{"formula": "Ag4Al5", "sg": "P-1", "case": "(100) surface, 16.1 Å film", "xc": "r2SCAN+SOC", "work function [eV]": 4.14}
{"formula": "indium manganese gallium fluoride InMnGaF6", "sg": "#149", "case": "(11-20) surface, 8.1 Å thick film", "xc": "r2SCAN meta-GGA", "largest spin moment on one atom [μB]": 4.416}
{"formula": "Sr4NiO6", "sg": "R-3c", "case": "Se substituting for O, 8.33% Se", "xc": "LDA+U", "remark": "doubtful: the moment doesn't fit the electron count, so bands are partly filled on this k-mesh", "calculated widest gap near the Fermi level [eV]": 0.310, "calculated gap between filled and empty levels [eV]": 0.000}
{"formula": "In2BiS4", "sg": "Imma", "xc": "r2SCAN meta-GGA", "formation energy [eV per atom]": -0.54}
{"formula": "intermetallic Pt2Au", "sg": "#139", "case": "(110) surface, 9.9 Å thick film", "xc": "DFT (PBEsol)", "density of states within about 0.2 eV of the Fermi level [states/eV per atom]": 1.373}
{"formula": "Sr5Ca2", "sg": "C2/c", "case": "(001) surface, 10.6 Å film", "xc": "PET-OMAD-S (machine-learned potential)", "surface energy [J/m²]": 0.42}
{"formula": "intermetallic WMo2Cr", "sg": "#216", "xc": "MACE-MPA-0 (machine-learned potential)", "lowest optical phonon at the zone centre (negative if imaginary) [cm⁻¹]": 178.6}
{"formula": "Ca2RhAl", "sg": "R3m", "case": "(11-20) surface, 6.3 Å film", "xc": "r2SCAN meta-GGA", "surface energy [J/m²]": 0.91}
{"formula": "TiTaCo5Pt", "sg": "Pmm2", "case": "V substituting for Ta, 1 in 4", "xc": "r2SCAN meta-GGA", "lattice constant a [Å]": 3.595, "lattice constant b [Å]": 3.642, "lattice constant c [Å]": 7.283, "mean distance from the doped site to its 12 nearest neighbours [Å]": 2.528, "change in volume per atom [%]": -1.129}
{"formula": "lanthanum yttrium sulfide LaYS2", "sg": "#166", "case": "(11-20) surface, 7.9 Å thick film", "xc": "r2SCAN meta-GGA", "mean distance to the nearest neighbour [Å]": 2.745, "distance between the film's outermost nuclei [Å]": 6.101, "shortest distance between two atoms [Å]": 2.630}
{"formula": "VO2", "sg": "Cmcm", "case": "(010) surface, 10.4 Å film", "expt.": "bulk VO2 (phase not stated): band gap 0.67 eV (semiconducting state, below transition)", "xc": "HSE06 hybrid DFT", "calculated band gap [eV]": 0.73}
{"formula": "intermetallic SrTaIr", "sg": "#129", "case": "(100) surface, 6.8 Å thick film", "xc": "DFT (PBEsol)", "work function [eV]": 3.42}
{"formula": "TaTi3Ru2Rh2Co4Al4", "sg": "#42", "xc": "SCAN+rVV10", "density of states within about 0.4 eV of the Fermi level [states/eV per atom]": 0.671}
{"formula": "platinum telluride PtTe", "sg": "#166", "case": "Mg_Pt, with 12.5% magnesium", "xc": "rVV10", "density of states within about 0.4 eV of the Fermi level [states/eV per atom]": 0.552}
{"formula": "NbW4CN4", "sg": "#156", "case": "As_N (site 2 of 4), 1/16 substitution", "xc": "DFT (PBEsol)", "substitution energy [eV]": 3.16}
{"formula": "manganese copper telluride MnCu3Te4", "sg": "#215", "case": "V_Cu⁰, 32 atoms per supercell", "xc": "HSE12", "net spin moment of the cell [μB]": 9.836, "largest spin moment on one atom [μB]": 4.108}